zinc oxide, K substitutional on Zn, spin-1/2 center with charge 0, near-Cs symmetry; r²SCAN on HSE06 geometries; net spin on all the K atoms 0.01 electrons; net spin on all the O atoms 0.88 electrons; net spin on all the Zn atoms 0.11 electrons
initially bare tetragonal SrTiO3(001), SrO-ended, after replacing 0.8 O per nm² by S, surface unit cell of 1.21 nm²; r²SCAN+rVV10 (remark: from a provisional projection); mean ICOHP of the intact back bonds to O before the modification (surface Sr bonded to 1 S of the added atoms) -0.63 eV; mean ICOHP of the intact back bonds to O after the modification (surface Sr bonded to 1 S of the added atoms) -0.58 eV
bare monoclinic HfO2(-111), O atom (in C9H21O3Ti; bonded to C and Ti) of the adsorbed product of the step Ti(OiPr)4 → Ti(OiPr)3* + OiPr*, coverage 0.76 per nm²; HSE06 ΔSCF on r²SCAN+rVV10 geometries (remark: not checked against measurements; the product may have lower forms); core-level O 1s binding-energy shift (relative to O bonded to C and Ti in gaseous Ti(OiPr)4) 0.35 eV
3C-silicon carbide in F4̄3m, Au at the Si position (Au_{Si}), 3C polytype, charge 0, spin 3/2, about Td symmetry, nucleus: C with 4 Si at 1.88 to 1.89 Å, 4.78 Å from the atom with the most spin, mean of 12 alike; HSE06; principal ¹³C hyperfine value (smallest in size) 3.99 MHz; principal ¹³C hyperfine value (middle in size) 4.00 MHz; principal ¹³C hyperfine value (largest in size) 7.92 MHz; core-polarization part of the isotropic ¹³C hyperfine coupling -1.27 MHz
Mg-doped BAs (F-43m, 3.12% of B sites substituted, 1.1×10²¹ cm⁻³), periodic charge-neutral doping, pristine r2SCAN lattice constants, SOC not included; TASK on r²SCAN geometries (remark: not checked against measurements); spectral weight kept by the unfolded band (at the Fermi surface) 68 %; share of the band on Mg (at the Fermi surface) 2.3 %; share of the band on the replaced atom before doping (at the Fermi surface) 1.3 %
α-alumina in R3̄c, Pt interstitial (Ptᵢ), total magnetization (μB): 0 for q = 0, 1 for q = -1, metastable minimum for q = 0; HSE06 (remark: one charge is never the lowest (negative U); such energies were too low in their lab check); vertical photoionization energy (electron release from charge -1) 3.14 eV; vertical emission energy if radiative (hole capture at charge -1) 4.97 eV
Si diffusion along the Σ9 (221)[1-10] symmetric tilt grain boundary in fcc Ir; PBEsol (remark: the same calculation in r2SCAN missed its lab check); segregation energy from its most stable site in bulk Ir (negative if bound) -0.59 eV
conversion of surface-bound WCl₅ and AlH₃Cl into surface-bound WHCl₅ and AlH₂Cl on W(110); RPBE//rev-vdW-DF2 (remark: the path's real top is probably higher; only an estimate, as no saddle converged; the top lies below the separated reactants or products); activation barrier from the separately adsorbed reactants 0.96 eV
P21/c monoclinic phase of HfO₂ with Sr dopants on 6.25% of cation sites and Mo co-dopants on 6.25%, no applied stress, one SQS realization with cell contents Hf₂₈Sr₂Mo₂O₆₄; r²SCAN+rVV10 (remark: not checked against measurements); shortest edge of the pseudocubic cell 5.114 Å; middle edge of the pseudocubic cell 5.215 Å; longest edge of the pseudocubic cell 5.266 Å
h-BN in P63/mmc, Al on B's site next to B on N's site, at the measured lattice, charge -2; r2SCAN; Bader charge of B (one atom 1.0 Å from the defect's centre) -0.23 e; Bader charge of B (mean over 2 atoms 1.8 Å from the defect's centre) 0.87 e; Bader charge of B (one atom 2.2 Å from the defect's centre) 1.71 e; Bader charge of N (mean over 2 atoms 2.4 Å from the defect's centre) -2.26 e; Bader charge of N (mean over 2 atoms 2.6 Å from the defect's centre) -2.23 e; Bader charge of N (one atom 2.8 Å from the defect's centre) -2.27 e
bare α-quartz SiO₂(0001) surface, dangling bonds closed by siloxane bridges, band of the rock of CH3 bonded to N (mixed with the antisymmetric N-C stretch of CH3 bonded to N; the 4th highest in wavenumber of 4 such; one mode per cell) at the reacting site after the step SiMe3(NMe2) → SiMe3* + NMe2*, 1.4 nm² supercell; PBEsol (remark: such values missed their lab check in r2SCAN+rVV10; the product may have lower forms); harmonic wavenumber 1040 cm-1
a-Ga-Zn-O (cation ratio Ga:Zn = 5:1), Ga atom (bonded to 5 O at 1.85 to 2.05 Å), undefected host, quenched structure no. 6; LAK on r²SCAN geometries (remark: such values missed their lab check; a learned potential made the glass); quadrupole coupling C_Q of ⁷¹Ga -14.7 MHz
TaN (tantalum nitride) in P6̄2m, Cd diffusion via vacancies, substitutional on the Ta site, paired with V_Ta; r2SCAN; Bader charge of Cd (in the lowest state) 0.86 e; magnetic moment of Cd (in the lowest state) 0 μB; relaxation volume (in the lowest state) -3.1 Å³; shortest Cd-N distance (in the lowest state) 2.50 Å; shortest Cd-Ta distance (in the lowest state) 3.03 Å
antiparallel bilayer of CdI2-type ZnCl2 in AbC CbA stacking, stacking notation starts at the bottom, capitals mark anions; LDA (remark: not checked against measurements); energy relative to AbC AcB stacking 35.24 meV per unit cell; interlayer spacing between the facing atomic planes 3.570 Å
fluorinated MgO(111), with 13.1 bridging F per nm², recoil ejection of MgF3 from the surface, kick along the outward normal to the group MgF3 as a whole with ligands that it shared with its neighbours, which has 3 Mg-O and 6 F-Mg bonds to the surface and whose Mg lies 0.96 Å below the highest atom, 0.91 nm² cell at 0 K; PBEsol on r²SCAN geometries (remark: not checked against measurements); frozen-atom removal energy (to take neutral MgF3 far away with every atom frozen) 13.89 eV
bare Al(111), Ga atom (in C4H10Ga; bonded to 2 C, and to 3 Al of the surface) of reacted GaEt3 (split into C4H10Ga (on Al) and C2H5 (on Al)), coverage 0.91 per nm²; RPBE ΔSCF on r²SCAN+rVV10 geometries (remark: not checked against measurements; other products may be lower); core-level Ga 2p3/2 binding-energy shift (relative to Ga bonded to 3 C in gaseous GaEt3, after adding the adsorbate-free surface's work function) -2.54 eV
amorphous In-Ga-Zn oxide (In:Ga:Zn = 10:1:1), O atom (bonded to 4 In; 3.87 Å from the defect) at interstitial H (charge -1; as H on metal; nearest metals In at 1.7 Å, In at 2.0 Å, In at 3.1 Å, In at 3.5 Å and Ga at 3.7 Å); r2SCAN (remark: such values missed their lab check; a learned potential made the glass; usually not the lowest form at this charge); quadrupole coupling C_Q of ¹⁷O 3.66 MHz; field-gradient asymmetry η 0.15
Si2N2O in Cmc21, C on N's site next to a vacancy of N, in its lowest form at each charge; r2SCAN (remark: not checked against measurements); relaxation volume (charge -1, Fermi level at the valence band top) 3.5 Å³; relaxation volume (charge -1, Fermi level at the conduction band bottom) -7.2 Å³
ordered Hf₀.₅Zr₀.₅O₂ in Pc, vacancy–vacancy defect pair (V_{O}–V_{Zr}), O site, 2 Hf + 2 Zr neighbours at a mean 2.19 Å, net moment 0 μB at charge +2 and 1 μB at charge +1, metastable form at charge +1; HISS (remark: a lower electronic state was found; such values missed their lab check); relaxation energy (charge +2, from the geometry of charge +1) 3.20 eV
ferroelectric o-phase (Pca21) HfO₂ (111) layer between two grounded Ru (0001) contacts, 6 cation planes thick, hcp Ru strained to fit the film, abrupt single-domain model, polarization counted from cubic fluorite, with 1 O removed for each outermost cation at its top interface, polarized away from the top interface, planes counted from the interface that the polarization points away from; r²SCAN+rVV10 (remark: not checked against measurements); density of states at the Fermi level in cation plane 1 0.26 per eV per cation; density of states at the Fermi level in cation plane 2 0.0099 per eV per cation; density of states at the Fermi level in cation plane 3 0.00046 per eV per cation; density of states at the Fermi level in cation plane 4 0.00040 per eV per cation; density of states at the Fermi level in cation plane 5 0.0070 per eV per cation; density of states at the Fermi level in cation plane 6 0.15 per eV per cation
substitutional Si_Hf defect at the (010) 180° domain wall of Pca2_1 HfO₂, in-register polar layers, tetragonal pattern unchanged, biaxial strain -2% in the plane normal to the polar axis, defect charge 0, non-polar parent-cell position (0, 0, 0), 1 defect/52 Å² of wall; r²SCAN+rVV10 (remark: not checked against measurements; the wall slides freely from some places; the wall is held partway through a step, so it depends on the defects' spacing); binding energy to the wall (positive if they attract) 0.714 eV
ZnInGaO₄ (indium gallium zinc oxide) in R3m, Gd at the In position (Gd_{In}), ordered cell, neutral defect; HSE06 (remark: its small supercell probably lowers the symmetry); distance from Gd to O (the 3 nearest O) 2.26 Å; stretching force constant between Gd and O (the 3 nearest O) 4.8 eV/Å²; distance from Gd to O (the 4th to 6th nearest O) 2.31 Å; stretching force constant between Gd and O (the 4th to 6th nearest O) 3.0 eV/Å²
ferroelectric lithium tantalate in R3c, Re at the Ta position (Re_{Ta}), growth conditions chosen to minimise the dopant's formation energy, chemical potentials of -0.39 eV (Re) and -5.47 eV (Ta) referenced to the elements; r²SCAN with HSE06 band edges (remark: not checked against measurements); formation energy with Fermi level at valence band top (charge +2) -5.54 eV; formation energy with Fermi level at valence band top (charge +1) -2.62 eV; formation energy with Fermi level at valence band top (charge 0) 0.54 eV; formation energy with Fermi level at valence band top (charge -1) 3.91 eV; formation energy with Fermi level at valence band top (charge -2) 8.89 eV; formation energy with Fermi level at valence band top (charge -4) 19.25 eV
diamond-cubic germanium, S–Sn defect pair (S_{Ge}–Sn_{Ge}), net spin moment: 0 μB for charge +2, 1 μB for charge +1; HSE06 (remark: such barriers missed their lab check, and real ones can be far lower); Marcus capture barrier (electron capture at charge +2) 1.41 eV; classical capture barrier from the configuration-coordinate curves (hole capture at charge +1) 0.44 eV; Marcus capture barrier (hole capture at charge +1) 0.64 eV